Calculated properties

| Formula | System | Functional | Remark | Rigid dissociation energy for loss of neutral F (no atoms relaxed) [eV] |
|---|---|---|---|---|
| reconstructed amorphous InGaZnO₄ with OH, plus 5.2 HF per nm² | recoil ejection of F from the surface, F bonded to 1 surface Zn atom and 0.69 Å lower than the highest atom, initial velocity along the outward normal, 1.16 nm² supercell, T = 0 K | RPBE on r2SCAN geometries | not checked against measurements; a learned potential made the glass | 5.46 |